Simulation summary

compound, case, method, remark, total net spin on gold atoms [electrons], total net spin on fluorine atoms [electrons], total net spin on silicon atoms [electrons]
Si, "(Fᵢ–Au_{Si}) defect complex, charge state 0, S = 1, approximately Cs symmetry", r²SCAN on HSE06 geometries, the ground state is unsure, 0.25, 0.02, 1.73